SrIr2 (Fd-3m) was studied in r²SCAN, where its E_f equals -0.3 eV per atom.